Simulation summary

Task: estimate the DFT-PBEsol result for CNNb2 (P4/nmm, no. 129).
Answer: calculated density 8.179 g cm⁻³, average nearest-neighbor distance 2.198 angstrom, lattice parameter a 3.115 angstrom, c-axis length 8.866 angstrom and mean Nb–neighbor distance (6 nearest neighbors) 2.207 angstrom

Task: estimate the PBE+D3(BJ) result for NbSSe (Cm, no. 8).
Answer: calculated density 5.707 g cm⁻³, average nearest-neighbor distance 2.498 angstrom, lattice parameter a 12.24 angstrom, length of lattice vector b 3.366 angstrom, c-axis length 5.839 angstrom and cell angle beta (conventional cell) 99.31 deg

Q: What does DFT-PBEsol give for AsCCsLuSc (P4mm, no. 99) (1 + 1 superlattice)?
A: The calculated density is 4.834 g cm⁻³, the average nearest-neighbor distance is 2.608 angstrom, the lattice parameter a is 4.505 angstrom, the c-axis length is 14.89 angstrom, the mean Lu–neighbor distance (2 nearest neighbors) is 2.337 angstrom and the mean Sc–neighbor distance (2 nearest neighbors) is 2.302 angstrom.

Q: What does DFT-PBE give for MgVP2 (P63/mmc)?
A: The calculated density is 3.533 g cm⁻³, the average nearest-neighbor distance is 2.484 angstrom, the lattice parameter a is 3.404 angstrom, the c-axis length is 12.85 angstrom and the mean P–neighbor distance (7 nearest neighbors) is 2.585 angstrom.

Task: estimate the DFT (r2SCAN) result for Al2LaSbO6 (P4/mmm) (2 + 2 superlattice).
Answer: calculated density 6.428 g cm⁻³, average nearest-neighbor distance 2.027 angstrom, lattice parameter a 3.759 angstrom, c-axis length 15.02 angstrom, mean La–neighbor distance (12 nearest neighbors) 2.667 angstrom and mean Sb–neighbor distance (12 nearest neighbors) 2.646 angstrom

Q: What does rev-vdW-DF2 give for SSeSn2 (P21/c, no. 14) (2 + 2 superlattice)?
A: The calculated density is 5.558 g cm⁻³, the average nearest-neighbor distance is 2.694 angstrom, the lattice parameter a is 8.239 angstrom, the length of lattice vector b is 4.371 angstrom, the c-axis length is 11.56 angstrom and the cell angle beta (conventional cell) is 90.05 deg.

Task: estimate the DFT (r2SCAN) result for Hg2TeSe (P3m1) (3 + 3 superlattice).
Answer: calculated density 7.735 g cm⁻³, average nearest-neighbor distance 2.746 angstrom, lattice parameter a 4.514 angstrom, c-axis length 22.18 angstrom, mean Se–neighbor distance (4 nearest neighbors) 2.717 angstrom and mean Te–neighbor distance (4 nearest neighbors) 2.821 angstrom

Task: estimate the DFT (r2SCAN) result for AsSbSnZn (P-4, no. 81) (2 + 2 superlattice).
Answer: calculated density 5.574 g cm⁻³, average nearest-neighbor distance 2.582 angstrom, lattice parameter a 6.095 angstrom, c-axis length 12.21 angstrom, mean Sb–neighbor distance (4 nearest neighbors) 2.714 angstrom and mean As–neighbor distance (4 nearest neighbors) 2.579 angstrom